{"compound": "diffusion of Hf in the plane of the coincidence interface of Cu(111) with Si-terminated 3C-SiC(111)", "system": "near-coincidence 13:9 cell, rotated through 13.9°, SiC layer under -1.4% and -1.4% in-plane strain", "method": "RPBE", "remark": "the same calculation in r2SCAN missed its lab check; an idealized interface", "migration barrier of the pair of substitutional Hf and a vacancy on Cu sites (along [-101]) [eV]": 1.19, "migration barrier of the pair of substitutional Hf and a vacancy on Cu sites (along [1-21]) [eV]": 1.19}